isolated neutral Ne–Hg atom pair, lowest-lying state found, central collision (b = 0), energy in the centre-of-mass frame
functional: scalar-relativistic CCSD(T)
remark: not checked against measurements
minimum interatomic separation R_min in a collision at 1000 eV: 0.534 Å
minimum interatomic separation R_min in a collision at 3000 eV: 0.3641 Å

slab model of the tetragonal ZrO2 (110) surface (P42/nmc, free-standing, 6 cation layers), hkl in the 3.6 × 3.6 × 5.2 Å cell setting, NH-for-O substitution at 1 per 26 Å² on each face
functional: r2SCAN on r2SCAN+rVV10 geometries
remark: not checked against measurements
total energy of the corresponding bulk phase relative to the bulk m-phase (P21/c): 79.8 meV per cation

TiN [No. 225], under uniaxial tension along [110], all other stress components relaxed
functional: DFT-r2SCAN
transverse strain perpendicular to the loading direction and to [001] at 1% tensile strain: -0.3 %
transverse strain perpendicular to the loading direction and to [001] at 2.5% tensile strain: -0.7 %
transverse strain perpendicular to the loading direction and to [001] at 5% tensile strain: -1.4 %
transverse strain perpendicular to the loading direction and to [001] at 7.5% tensile strain: -1.9 %
transverse strain perpendicular to the loading direction and to [001] at 10% tensile strain: -2.4 %
transverse strain perpendicular to the loading direction and to [001] at 12.5% tensile strain: -2.9 %

methylated amorphous SiO2 (a model of SiOCH), with 2.8 Si-CH3 and 1.4 OH per nm², reaction O-[C6H15Si]* + Ru(EtCp)2 → O-Ru(EtCp)* + [C6H15Si]EtCp (Ru(EtCp)2 = bis(ethylcyclopentadienyl)ruthenium) at a full inhibitor layer of butyl(dimethylamino)dimethylsilane (bound by SiMe2(nBu)(NMe2) + H* → SiC6H15* + C2H7N; 0.7 per nm²), 1.45 nm² cell
functional: HSE06-D3(BJ)//r2SCAN+rVV10
remark: not checked against measurements; one patch of a glass that a learned potential made; the slab may have a lower form
ΔE, separated reactants → adsorbed products: 2.62 eV
overall reaction energy, separated reactants to separated products: 3.78 eV